Computed values

## K2Li2ThS4 (C2/m)
r2SCAN meta-GGA results
effective mass of electrons: 1.10 m_0

## CoMnGaO4 (P4122)
r²SCAN+U results
effective mass of electrons: 1.90 m_0

## FeZrCl₆ (C2/c, No. 15)
r²SCAN+U+rVV10 results
effective mass of electrons: 10.00 m_0

## CoAsO4 (I41md)
r²SCAN+U results
effective mass of electrons: 0.77 m_0

## Na₃TiCl₇ (Cm, No. 8)
r²SCAN+rVV10 results
effective mass of electrons: 7.90 m_0

## MgGaTiO₄ (P4₁22, No. 91)
r²SCAN+U results
effective mass of electrons: 4.80 m_0

## AgS₂ (C2/m, No. 12)
r²SCAN+rVV10 results
effective mass of electrons: 0.32 m_0

## Rb₂Ra₂O₃ (C2/m, No. 12)
r²SCAN+rVV10 results
effective mass of electrons: 0.43 m_0